Formula & Space group & Theory & C_abs/V of a small sphere in water (400–700 nm) [μm²/μm³] & C_abs/V of a small sphere in water (700–1350 nm) [μm²/μm³] \\
\hline
Zr6Sb2P & P-62m & DFT-r2SCAN & 17 & 3.7 \\
cubic CuZnSn & #216 & DFT-r2SCAN & 9.5 & 4.4 \\